ZrTiSe4 (P2/m), Ga substituting for Ti, 1 in 4 by vdW-DF-cx (remark: doubtful: it includes the strain energy of another functional's geometry) → energy of substitution 2.95 eV
V₂Mo₂Al₃ (R3̄m), Mo-site Ta, 1 out of 8 by r²SCAN+D3(BJ)+SOC → energy of substitution 0.46 eV
chalcopyrite CuAlSe2 (I-42d), C substituting for Se, 3.12% C by r2SCAN meta-GGA → unit-cell edge length a 5.571 angstrom, c 10.96 angstrom, doped-site bond distance d_avg, averaged over the 4 nearest neighbours 1.929 angstrom, relative change in mean atomic volume -1.622 %
Ni₆AuAg₃In₂ (P3m1), neutral Au self-interstitial, pure-element reservoirs, 36-atom supercell by r²SCAN+SOC → formation energy -0.52 eV